Relaxed structures from a DFT study of the Si vacancy on Si-terminated C40 NbSi2(10-11)

They can include metastable forms and reference structures, such as a clean host or a free molecule. Learned potentials proposed many of the starting structures, and made any amorphous part.

A slab (Nb56Si135), relaxed in r2SCAN with the first 88 atoms held:
191
Lattice="9.5885 15.564 0 -9.5885 15.564 0 0 0 24" pbc="T T F"
Nb 1.199 2.395 6.5
Si -1.14 7.565 6.529
Si 3.654 7.565 6.529
Nb -5.993 10.177 6.5
Nb -1.198 10.177 6.5
Nb 3.596 10.177 6.5
Si -8.331 15.347 6.529
Si -3.537 15.347 6.529
Si 1.257 15.347 6.529
Si 6.051 15.347 6.529
Nb -3.596 17.959 6.5
Nb 1.199 17.959 6.5
Nb 5.993 17.959 6.5
Si -1.14 23.129 6.529
Si 3.654 23.129 6.529
Nb -1.198 25.741 6.5
Si 0 4.656 7.028
Si -7.191 12.438 7.028
Si -2.397 12.438 7.028
Si 2.397 12.438 7.028
Si 7.191 12.438 7.028
Si -4.794 20.22 7.028
Si 0 20.22 7.028
Si 4.794 20.22 7.028
Si -3.654 6.863 7.642
Si 1.14 6.863 7.642
Si -6.051 14.645 7.642
Si -1.257 14.645 7.642
Si 3.537 14.645 7.642
Si 8.331 14.645 7.642
Si -3.654 22.427 7.642
Si 1.14 22.427 7.642
Si -3.654 9.421 7.699
Si 1.14 9.421 7.699
Si -6.052 17.203 7.699
Si -1.257 17.203 7.699
Si 3.537 17.203 7.699
Si 8.331 17.203 7.699
Si -3.654 24.985 7.699
Si 1.14 24.985 7.699
Si -4.794 11.627 8.313
Si 0 11.627 8.313
Si 4.794 11.627 8.313
Si -7.191 19.409 8.313
Si -2.397 19.409 8.313
Si 2.397 19.409 8.313
Si 7.191 19.409 8.313
Si 0 27.191 8.313
Nb -1.198 6.106 8.841
Nb 3.596 6.106 8.841
Si -1.14 8.718 8.812
Si 3.654 8.718 8.812
Nb -8.39 13.888 8.841
Nb -3.596 13.888 8.841
Nb 1.199 13.888 8.841
Nb 5.993 13.888 8.841
Si -8.331 16.5 8.812
Si -3.537 16.5 8.812
Si 1.257 16.5 8.812
Si 6.052 16.5 8.812
Nb -1.198 21.67 8.841
Nb 3.596 21.67 8.841
Si -1.14 24.282 8.812
Si 3.654 24.282 8.812
Nb 0 3.143 9.426
Nb -2.397 10.925 9.426
Nb 2.397 10.925 9.426
Nb -4.794 18.707 9.426
Nb 0 18.707 9.426
Nb 4.794 18.707 9.426
Nb -2.397 26.489 9.426
Nb 2.397 26.489 9.426
Si 1.257 5.35 10.04
Nb -3.596 7.962 10.012
Nb 1.199 7.962 10.012
Si -5.934 13.132 10.04
Si -1.14 13.132 10.04
Si 3.654 13.132 10.04
Nb -5.993 15.744 10.012
Nb -1.198 15.744 10.012
Nb 3.596 15.744 10.012
Nb 8.39 15.744 10.012
Si -3.537 20.914 10.04
Si 1.257 20.914 10.04
Si 6.052 20.914 10.04
Nb -3.596 23.526 10.012
Nb 1.199 23.526 10.012
Si -1.14 28.696 10.04
Si -4.796 10.231 10.508
Si 0 10.227 10.503
Si 4.791 10.226 10.512
Si -7.187 18.002 10.532
Si -2.421 18.036 10.545
Si 2.399 18.017 10.506
Si 7.185 18.012 10.506
Si -0.001 25.797 10.508
Si -1.261 4.662 11.144
Si 1.156 12.429 11.15
Si -1.266 7.19 11.233
Si 3.514 7.179 11.242
Si -3.638 12.432 11.152
Si 5.948 12.435 11.155
Si -3.681 14.96 11.228
Si 1.151 14.966 11.235
Si 5.925 14.967 11.229
Si -6.058 20.194 11.173
Si -1.243 20.212 11.168
Si 3.549 20.218 11.154
Si -1.249 22.759 11.227
Si 3.534 22.753 11.235
Si 1.156 28.004 11.16
Si -8.44 14.981 11.254
Si 0.006 17.189 11.836
Si 4.769 17.193 11.849
Si -2.428 24.982 11.847
Si -0.018 1.616 11.85
Si -2.428 9.402 11.853
Si 2.374 9.404 11.853
Si -4.81 17.234 11.868
Si 2.372 24.973 11.851
Nb 1.161 3.887 12.257
Nb -5.962 11.646 12.322
Nb -1.168 11.635 12.315
Nb 3.629 11.642 12.32
Nb 1.232 19.434 12.321
Nb 6.015 19.434 12.319
Si -3.549 22.098 12.264
Nb -1.168 27.211 12.325
Si -3.571 6.507 12.412
Si 1.215 6.496 12.427
Si -1.131 14.244 12.396
Si -5.96 14.286 12.431
Si 3.628 14.284 12.419
Si 8.431 14.284 12.414
Si 1.228 22.066 12.421
Nb -3.573 19.464 12.457
Nb -2.357 16.48 12.862
Nb 7.156 16.531 12.937
Nb -0.032 24.323 12.949
Nb -4.826 8.765 12.963
Nb -0.032 8.759 12.952
Nb 4.767 8.759 12.977
Nb -7.219 16.565 13.005
Nb 2.379 16.558 12.954
Si -1.149 3.187 13.401
Si -3.551 10.983 13.425
Si 1.249 10.971 13.427
Si 6.045 10.989 13.441
Si 3.647 18.776 13.441
Si 1.252 26.544 13.431
Nb -1.187 5.749 13.5
Nb -3.55 13.535 13.493
Nb 1.24 13.513 13.501
Nb 6.016 13.538 13.502
Si -1.152 18.738 13.451
Si -6.058 18.783 13.512
Nb -5.99 21.317 13.498
Nb -1.171 21.324 13.509
Nb 3.608 21.319 13.502
Nb 1.226 29.098 13.517
Si 0.028 15.747 14.029
Si -4.692 15.87 14.001
Si -0.02 0.224 14.072
Si -2.415 8.005 14.062
Si 2.361 8.002 14.067
Si 4.789 15.804 14.053
Si -2.388 23.631 14.076
Si 2.378 23.577 14.06
Si -3.593 21.359 14.545
Si 6.022 20.774 14.639
Si -1.159 28.564 14.649
Si 1.066 2.729 14.681
Si 1.246 5.147 14.664
Si -5.922 13 14.662
Si -1.137 12.97 14.65
Si 3.652 12.975 14.657
Si 5.977 18.195 14.741
Si 1.244 20.75 14.662
Si -1.242 10.44 14.771
Si 3.535 10.43 14.766
Si -6.043 10.451 14.769
Si -3.43 17.902 14.783
Si 1.168 18.224 14.767
Si -1.215 26.019 14.778
Si -3.615 9.616 15.419
Si 1.172 9.607 15.421
Si -1.145 17.297 15.398
Si 3.604 17.403 15.434
Si 8.328 17.388 15.402
Si 1.184 25.177 15.431
Si -3.61 25.224 15.451

A slab (Nb56Si135), relaxed in r2SCAN with the first 88 atoms held:
191
Lattice="9.5885 15.564 0 -9.5885 15.564 0 0 0 24" pbc="T T F"
Nb 1.199 2.395 6.5
Si -1.14 7.565 6.529
Si 3.654 7.565 6.529
Nb -5.993 10.177 6.5
Nb -1.198 10.177 6.5
Nb 3.596 10.177 6.5
Si -8.331 15.347 6.529
Si -3.537 15.347 6.529
Si 1.257 15.347 6.529
Si 6.051 15.347 6.529
Nb -3.596 17.959 6.5
Nb 1.199 17.959 6.5
Nb 5.993 17.959 6.5
Si -1.14 23.129 6.529
Si 3.654 23.129 6.529
Nb -1.198 25.741 6.5
Si 0 4.656 7.028
Si -7.191 12.438 7.028
Si -2.397 12.438 7.028
Si 2.397 12.438 7.028
Si 7.191 12.438 7.028
Si -4.794 20.22 7.028
Si 0 20.22 7.028
Si 4.794 20.22 7.028
Si -3.654 6.863 7.642
Si 1.14 6.863 7.642
Si -6.051 14.645 7.642
Si -1.257 14.645 7.642
Si 3.537 14.645 7.642
Si 8.331 14.645 7.642
Si -3.654 22.427 7.642
Si 1.14 22.427 7.642
Si -3.654 9.421 7.699
Si 1.14 9.421 7.699
Si -6.052 17.203 7.699
Si -1.257 17.203 7.699
Si 3.537 17.203 7.699
Si 8.331 17.203 7.699
Si -3.654 24.985 7.699
Si 1.14 24.985 7.699
Si -4.794 11.627 8.313
Si 0 11.627 8.313
Si 4.794 11.627 8.313
Si -7.191 19.409 8.313
Si -2.397 19.409 8.313
Si 2.397 19.409 8.313
Si 7.191 19.409 8.313
Si 0 27.191 8.313
Nb -1.198 6.106 8.841
Nb 3.596 6.106 8.841
Si -1.14 8.718 8.812
Si 3.654 8.718 8.812
Nb -8.39 13.888 8.841
Nb -3.596 13.888 8.841
Nb 1.199 13.888 8.841
Nb 5.993 13.888 8.841
Si -8.331 16.5 8.812
Si -3.537 16.5 8.812
Si 1.257 16.5 8.812
Si 6.052 16.5 8.812
Nb -1.198 21.67 8.841
Nb 3.596 21.67 8.841
Si -1.14 24.282 8.812
Si 3.654 24.282 8.812
Nb 0 3.143 9.426
Nb -2.397 10.925 9.426
Nb 2.397 10.925 9.426
Nb -4.794 18.707 9.426
Nb 0 18.707 9.426
Nb 4.794 18.707 9.426
Nb -2.397 26.489 9.426
Nb 2.397 26.489 9.426
Si 1.257 5.35 10.04
Nb -3.596 7.962 10.012
Nb 1.199 7.962 10.012
Si -5.934 13.132 10.04
Si -1.14 13.132 10.04
Si 3.654 13.132 10.04
Nb -5.993 15.744 10.012
Nb -1.198 15.744 10.012
Nb 3.596 15.744 10.012
Nb 8.39 15.744 10.012
Si -3.537 20.914 10.04
Si 1.257 20.914 10.04
Si 6.052 20.914 10.04
Nb -3.596 23.526 10.012
Nb 1.199 23.526 10.012
Si -1.14 28.696 10.04
Si -4.806 10.237 10.517
Si 0 10.231 10.505
Si 4.792 10.228 10.504
Si -7.195 18.009 10.504
Si -2.395 18.015 10.511
Si 2.374 18.031 10.543
Si 7.19 18.011 10.507
Si 0.004 25.795 10.524
Si 1.153 12.434 11.148
Si 5.937 12.441 11.142
Si -1.244 4.645 11.153
Si -1.246 7.181 11.235
Si 3.523 7.182 11.23
Si -3.641 12.441 11.153
Si -8.456 14.97 11.227
Si -3.659 14.974 11.239
Si 1.114 14.965 11.221
Si 5.929 14.975 11.233
Si -6.035 20.214 11.158
Si -1.252 20.221 11.162
Si 3.565 20.211 11.156
Si -1.266 22.77 11.245
Si 3.54 22.755 11.205
Si 1.157 27.986 11.182
Si -2.391 9.405 11.836
Si 2.365 9.405 11.849
Si -0.033 1.623 11.851
Si -4.818 17.188 11.852
Si -0.007 17.238 11.857
Si 4.771 17.184 11.854
Si -2.409 24.968 11.855
Si 2.369 24.996 11.857
Si 1.263 22.086 12.217
Nb 1.229 3.86 12.321
Nb 3.616 11.643 12.314
Nb -1.17 11.656 12.314
Nb -3.566 19.424 12.321
Nb 6.015 19.419 12.324
Nb -1.205 27.231 12.287
Si -3.543 6.47 12.401
Si 1.228 6.5 12.424
Nb -5.952 11.645 12.404
Si -1.18 14.289 12.407
Si 3.631 14.261 12.398
Si 8.401 14.286 12.427
Nb 1.243 19.489 12.45
Si -3.574 22.067 12.412
Si -5.957 14.263 12.457
Nb -4.79 8.712 12.868
Nb 4.749 8.76 12.928
Nb -7.221 16.54 12.937
Nb 2.391 16.485 12.904
Nb -0.028 8.768 12.961
Nb 7.152 16.55 12.964
Nb -2.401 16.57 12.964
Nb -0.035 24.287 13.052
Si -1.149 3.189 13.441
Si 1.246 10.986 13.43
Si 6.054 10.967 13.414
Si -5.939 18.762 13.432
Si 3.626 18.756 13.448
Nb -1.174 5.732 13.504
Si -3.538 10.952 13.452
Nb -3.547 13.522 13.488
Nb 1.209 13.533 13.49
Nb 6.001 13.526 13.491
Si -1.138 18.816 13.514
Nb -5.977 21.32 13.506
Nb 3.643 21.343 13.479
Nb -1.21 21.356 13.49
Si 1.129 26.508 13.473
Nb 1.158 29.088 13.519
Si -2.389 7.969 14.031
Si -4.789 15.809 14.033
Si 0.005 15.798 14.049
Si -0.016 0.237 14.059
Si 2.388 8.023 14.054
Si 4.772 15.747 14.07
Si -2.475 23.573 14.072
Si 2.485 23.687 14.054
Si 1.17 21.667 14.546
Si 3.621 12.982 14.636
Si 1.246 5.186 14.655
Si 3.57 10.42 14.741
Si -1.158 12.976 14.662
Si 1.218 17.988 14.702
Si 6.041 20.743 14.659
Si -3.569 20.751 14.658
Si -1.369 26.065 14.706
Si -1.209 28.515 14.675
Si 1.153 2.632 14.757
Si -5.755 10.117 14.831
Si -1.192 10.465 14.76
Si -3.696 18.218 14.761
Si 5.958 18.228 14.791
Si -6.906 12.093 14.99
Si 1.211 9.624 15.44
Si 5.912 9.602 15.419
Si 3.546 17.345 15.386
Si -6.022 17.377 15.422
Si -1.223 17.373 15.441
Si 8.387 17.387 15.444
Si -3.477 9.547 15.452

A slab (Nb56Si135), relaxed in r2SCAN with the first 88 atoms held:
191
Lattice="9.5885 15.564 0 -9.5885 15.564 0 0 0 24" pbc="T T F"
Nb 1.199 2.395 6.5
Si -1.14 7.565 6.529
Si 3.654 7.565 6.529
Nb -5.993 10.177 6.5
Nb -1.198 10.177 6.5
Nb 3.596 10.177 6.5
Si -8.331 15.347 6.529
Si -3.537 15.347 6.529
Si 1.257 15.347 6.529
Si 6.051 15.347 6.529
Nb -3.596 17.959 6.5
Nb 1.199 17.959 6.5
Nb 5.993 17.959 6.5
Si -1.14 23.129 6.529
Si 3.654 23.129 6.529
Nb -1.198 25.741 6.5
Si 0 4.656 7.028
Si -7.191 12.438 7.028
Si -2.397 12.438 7.028
Si 2.397 12.438 7.028
Si 7.191 12.438 7.028
Si -4.794 20.22 7.028
Si 0 20.22 7.028
Si 4.794 20.22 7.028
Si -3.654 6.863 7.642
Si 1.14 6.863 7.642
Si -6.051 14.645 7.642
Si -1.257 14.645 7.642
Si 3.537 14.645 7.642
Si 8.331 14.645 7.642
Si -3.654 22.427 7.642
Si 1.14 22.427 7.642
Si -3.654 9.421 7.699
Si 1.14 9.421 7.699
Si -6.052 17.203 7.699
Si -1.257 17.203 7.699
Si 3.537 17.203 7.699
Si 8.331 17.203 7.699
Si -3.654 24.985 7.699
Si 1.14 24.985 7.699
Si -4.794 11.627 8.313
Si 0 11.627 8.313
Si 4.794 11.627 8.313
Si -7.191 19.409 8.313
Si -2.397 19.409 8.313
Si 2.397 19.409 8.313
Si 7.191 19.409 8.313
Si 0 27.191 8.313
Nb -1.198 6.106 8.841
Nb 3.596 6.106 8.841
Si -1.14 8.718 8.812
Si 3.654 8.718 8.812
Nb -8.39 13.888 8.841
Nb -3.596 13.888 8.841
Nb 1.199 13.888 8.841
Nb 5.993 13.888 8.841
Si -8.331 16.5 8.812
Si -3.537 16.5 8.812
Si 1.257 16.5 8.812
Si 6.052 16.5 8.812
Nb -1.198 21.67 8.841
Nb 3.596 21.67 8.841
Si -1.14 24.282 8.812
Si 3.654 24.282 8.812
Nb 0 3.143 9.426
Nb -2.397 10.925 9.426
Nb 2.397 10.925 9.426
Nb -4.794 18.707 9.426
Nb 0 18.707 9.426
Nb 4.794 18.707 9.426
Nb -2.397 26.489 9.426
Nb 2.397 26.489 9.426
Si 1.257 5.35 10.04
Nb -3.596 7.962 10.012
Nb 1.199 7.962 10.012
Si -5.934 13.132 10.04
Si -1.14 13.132 10.04
Si 3.654 13.132 10.04
Nb -5.993 15.744 10.012
Nb -1.198 15.744 10.012
Nb 3.596 15.744 10.012
Nb 8.39 15.744 10.012
Si -3.537 20.914 10.04
Si 1.257 20.914 10.04
Si 6.052 20.914 10.04
Nb -3.596 23.526 10.012
Nb 1.199 23.526 10.012
Si -1.14 28.696 10.04
Si -4.813 10.249 10.522
Si 0 10.233 10.51
Si 4.788 10.229 10.508
Si -7.191 18.013 10.502
Si -2.4 18.016 10.506
Si 2.395 18.009 10.505
Si 7.189 18.005 10.507
Si -0.015 25.806 10.532
Si 5.929 12.431 11.146
Si 1.15 28.017 11.149
Si -1.243 4.647 11.151
Si -1.253 7.183 11.233
Si 3.517 7.18 11.224
Si -3.646 12.443 11.152
Si 1.15 12.436 11.156
Si -8.422 14.999 11.209
Si -3.665 14.975 11.229
Si 1.133 14.971 11.231
Si 5.914 14.975 11.228
Si -6.036 20.215 11.156
Si -1.24 20.221 11.155
Si 3.556 20.201 11.157
Si -1.262 22.749 11.235
Si 3.531 22.723 11.226
Si -0.031 1.637 11.837
Si -2.394 9.411 11.832
Si 2.359 9.413 11.85
Si -4.819 17.199 11.846
Si -0.02 17.192 11.845
Si 2.405 24.97 11.846
Si 4.773 17.179 11.856
Si -2.391 24.978 11.91
Si 8.465 14.336 12.23
Nb 1.231 3.858 12.32
Nb 3.621 11.637 12.336
Nb -1.179 11.662 12.316
Nb -3.563 19.437 12.328
Nb 1.231 19.425 12.315
Nb 6.028 19.407 12.319
Si -3.551 6.459 12.407
Si 1.218 6.498 12.408
Nb -5.971 11.668 12.406
Si -1.171 14.29 12.414
Si 3.616 14.283 12.406
Si -3.567 22.075 12.402
Si 1.248 22.06 12.417
Nb -1.202 27.289 12.352
Si -5.937 14.275 12.467
Nb -4.766 8.719 12.845
Nb 4.737 8.744 12.927
Nb -7.22 16.544 12.943
Nb -2.415 16.557 12.927
Nb -0.029 8.771 12.951
Nb 2.364 16.545 12.953
Nb 7.162 16.518 12.978
Nb -0.007 24.261 12.967
Si 1.109 26.503 13.344
Si -1.147 3.189 13.436
Si 1.243 10.995 13.447
Si 6.038 10.966 13.446
Si -5.941 18.77 13.449
Si -1.14 18.776 13.425
Si 3.649 18.752 13.431
Nb -1.167 5.733 13.5
Si -3.549 10.97 13.453
Nb -3.541 13.539 13.483
Nb 1.203 13.541 13.5
Nb 6.016 13.54 13.481
Nb -5.982 21.321 13.497
Nb -1.17 21.329 13.51
Nb 3.635 21.299 13.504
Nb 1.2 29.11 13.48
Si -2.389 7.968 14.026
Si 2.364 8.012 14.038
Si -4.772 15.838 14.032
Si 0.024 0.301 14.073
Si -0.016 15.801 14.064
Si 4.753 15.777 14.072
Si -2.499 23.554 14.091
Si 2.522 23.576 14.081
Si 8.393 13.629 14.494
Si 3.619 12.997 14.63
Si -3.561 20.795 14.637
Si 1.245 5.207 14.654
Si -5.756 10.083 14.748
Si 3.522 10.333 14.734
Si -1.158 12.974 14.668
Si 6.056 20.742 14.656
Si 1.25 20.75 14.654
Si 1.18 2.667 14.779
Si -1.2 10.465 14.758
Si -3.627 18.199 14.752
Si 1.155 18.218 14.762
Si 5.932 18.205 14.768
Si 2.324 27.343 15.194
Si -3.506 9.532 15.441
Si 1.19 9.597 15.434
Si 5.778 9.581 15.372
Si -1.226 17.404 15.41
Si 3.573 17.389 15.433
Si 1.148 25.103 15.371
Si -5.981 17.403 15.451
Si 8.376 17.438 15.454

A slab (Nb56Si135), relaxed in r2SCAN with the first 88 atoms held:
191
Lattice="9.5885 15.564 0 -9.5885 15.564 0 0 0 24" pbc="T T F"
Nb 1.199 2.395 6.5
Si -1.14 7.565 6.529
Si 3.654 7.565 6.529
Nb -5.993 10.177 6.5
Nb -1.198 10.177 6.5
Nb 3.596 10.177 6.5
Si -8.331 15.347 6.529
Si -3.537 15.347 6.529
Si 1.257 15.347 6.529
Si 6.051 15.347 6.529
Nb -3.596 17.959 6.5
Nb 1.199 17.959 6.5
Nb 5.993 17.959 6.5
Si -1.14 23.129 6.529
Si 3.654 23.129 6.529
Nb -1.198 25.741 6.5
Si 0 4.656 7.028
Si -7.191 12.438 7.028
Si -2.397 12.438 7.028
Si 2.397 12.438 7.028
Si 7.191 12.438 7.028
Si -4.794 20.22 7.028
Si 0 20.22 7.028
Si 4.794 20.22 7.028
Si -3.654 6.863 7.642
Si 1.14 6.863 7.642
Si -6.051 14.645 7.642
Si -1.257 14.645 7.642
Si 3.537 14.645 7.642
Si 8.331 14.645 7.642
Si -3.654 22.427 7.642
Si 1.14 22.427 7.642
Si -3.654 9.421 7.699
Si 1.14 9.421 7.699
Si -6.052 17.203 7.699
Si -1.257 17.203 7.699
Si 3.537 17.203 7.699
Si 8.331 17.203 7.699
Si -3.654 24.985 7.699
Si 1.14 24.985 7.699
Si -4.794 11.627 8.313
Si 0 11.627 8.313
Si 4.794 11.627 8.313
Si -7.191 19.409 8.313
Si -2.397 19.409 8.313
Si 2.397 19.409 8.313
Si 7.191 19.409 8.313
Si 0 27.191 8.313
Nb -1.198 6.106 8.841
Nb 3.596 6.106 8.841
Si -1.14 8.718 8.812
Si 3.654 8.718 8.812
Nb -8.39 13.888 8.841
Nb -3.596 13.888 8.841
Nb 1.199 13.888 8.841
Nb 5.993 13.888 8.841
Si -8.331 16.5 8.812
Si -3.537 16.5 8.812
Si 1.257 16.5 8.812
Si 6.052 16.5 8.812
Nb -1.198 21.67 8.841
Nb 3.596 21.67 8.841
Si -1.14 24.282 8.812
Si 3.654 24.282 8.812
Nb 0 3.143 9.426
Nb -2.397 10.925 9.426
Nb 2.397 10.925 9.426
Nb -4.794 18.707 9.426
Nb 0 18.707 9.426
Nb 4.794 18.707 9.426
Nb -2.397 26.489 9.426
Nb 2.397 26.489 9.426
Si 1.257 5.35 10.04
Nb -3.596 7.962 10.012
Nb 1.199 7.962 10.012
Si -5.934 13.132 10.04
Si -1.14 13.132 10.04
Si 3.654 13.132 10.04
Nb -5.993 15.744 10.012
Nb -1.198 15.744 10.012
Nb 3.596 15.744 10.012
Nb 8.39 15.744 10.012
Si -3.537 20.914 10.04
Si 1.257 20.914 10.04
Si 6.052 20.914 10.04
Nb -3.596 23.526 10.012
Nb 1.199 23.526 10.012
Si -1.14 28.696 10.04
Si -4.796 10.232 10.505
Si -0.002 10.229 10.506
Si 4.793 10.228 10.503
Si -7.193 18.014 10.508
Si -2.393 18.016 10.511
Si 2.381 18.02 10.528
Si 7.189 18.013 10.51
Si -0.002 25.793 10.505
Si -1.25 20.224 11.149
Si 3.55 20.23 11.147
Si -1.249 4.652 11.156
Si -1.263 7.186 11.234
Si 3.53 7.188 11.234
Si -3.64 12.439 11.154
Si 1.156 12.432 11.152
Si 5.95 12.433 11.152
Si -8.454 14.971 11.235
Si -3.649 14.976 11.241
Si 1.117 14.96 11.225
Si 5.934 14.969 11.237
Si -6.035 20.218 11.156
Si -1.258 22.761 11.228
Si 3.518 22.757 11.233
Si 1.154 28 11.156
Si -2.417 9.411 11.845
Si 4.774 17.186 11.849
Si -2.425 24.971 11.849
Si 2.369 24.981 11.846
Si -0.029 1.628 11.852
Si 2.37 9.401 11.851
Si -4.814 17.189 11.853
Si -0.006 17.212 11.857
Nb 1.227 3.866 12.322
Nb -1.165 11.646 12.319
Nb 3.627 11.636 12.318
Nb -5.958 11.65 12.323
Nb -3.557 19.43 12.318
Nb 6.009 19.431 12.323
Nb -1.167 27.21 12.318
Si -3.576 6.502 12.416
Si 1.226 6.501 12.419
Si -5.963 14.29 12.415
Si -1.17 14.288 12.415
Si 3.641 14.254 12.405
Si 8.419 14.287 12.419
Nb 1.233 19.461 12.375
Si -3.558 22.072 12.413
Si 1.226 22.061 12.482
Nb -4.813 8.773 12.932
Nb 2.39 16.478 12.914
Nb -0.032 8.761 12.957
Nb 4.763 8.762 12.954
Nb -7.219 16.549 12.95
Nb 7.162 16.547 12.961
Nb -2.409 16.562 12.977
Nb -0.028 24.346 12.952
Si -1.152 3.204 13.431
Si -3.538 10.99 13.425
Si 1.249 10.977 13.422
Si 6.043 10.978 13.426
Si 3.607 18.748 13.436
Si -5.934 18.765 13.423
Nb -1.225 21.337 13.449
Si 1.251 26.562 13.439
Nb -1.192 5.753 13.506
Nb -3.575 13.538 13.507
Nb 1.223 13.53 13.499
Nb 6.023 13.524 13.502
Si -1.122 18.804 13.48
Nb -5.972 21.319 13.506
Nb 3.628 21.31 13.482
Nb 1.218 29.107 13.505
Si 2.415 23.622 14.028
Si -0.011 0.236 14.06
Si -2.415 8.017 14.058
Si 2.381 8.008 14.063
Si -4.809 15.789 14.063
Si 0.01 15.793 14.058
Si 4.788 15.755 14.06
Si -2.41 23.584 14.066
Si -5.954 12.998 14.644
Si -1.157 12.986 14.649
Si 3.643 12.976 14.648
Si 1.234 5.204 14.652
Si 1.244 18.083 14.685
Si -3.559 20.745 14.654
Si 6.018 20.752 14.659
Si -1.152 28.539 14.656
Si 1.157 2.653 14.762
Si -6.03 10.42 14.754
Si -1.243 10.437 14.766
Si 3.55 10.437 14.768
Si -3.669 18.224 14.767
Si 5.961 18.218 14.78
Si -1.252 26 14.764
Si -3.623 9.62 15.411
Si 1.179 9.617 15.418
Si -6.019 17.391 15.414
Si -1.218 17.385 15.422
Si 3.557 17.354 15.386
Si 8.375 17.396 15.426
Si -3.617 25.178 15.422
Si 1.197 25.196 15.435
